* full-Heusler Sr2AuBi: PET-MAD-S 1.6+D3(BJ) (machine-learned potential) volume per atom 30.9 A^3/atom
* Ti4Ir [I4/m]: PBEsol volume per atom 15.5 A^3/atom